First-principles data

Compound  Case  Functional  Remark  Activation barrier from the adsorbed reactant [eV]
elementary step Ru(CH₃C(O)CHC(CH₂)O)(acac)2* -> Ru(acac)2* + CH₃C(O)CHC(CH₂)O* over Ru(10-11)  acac: acetylacetonate  optB88-vdW//rev-vdW-DF2  the same calculation in rev-vdW-DF2 missed its lab check; close to its periodic image, so may depend on the cell's size  1.10